First-principles data

RPBE predicts that an orthorhombic Sc2GaTe(010) slab [Cmcm, #63] has a RPBE molecular adsorption energy of H2O of -0.18 eV.
RPBE gives an orthorhombic Ni5Zn4Ge2(116) slab [Immm, #71] a RPBE molecular adsorption energy of H2O of -0.19 eV.